Simulation summary

Within transition-state theory on r2SCAN+rVV10, bis(ethylcyclopentadienyl)ruthenium adsorbed on a full inhibitor layer of pinacolborane (bound by HBpin → BC6H12O2* + ½ H2; 2.5 per nm²), less one molecule per cell, on bare Ru(0001) (1.57 nm² cell) (remark: not checked against measurements; with estimated vibrations) is found to have an Arrhenius activation energy E_a,des for desorption of the intact molecule, T = 250 °C of 0.84 eV, a log10(A_des / s⁻¹) for molecular desorption at 250 °C of 18.5, a lg(k_des/s⁻¹), molecular desorption, T = 150 °C of 8.5, a lg(k_des/s⁻¹), molecular desorption, T = 250 °C of 10.4 and a lg(k_des/s⁻¹), molecular desorption, T = 350 °C of 11.7.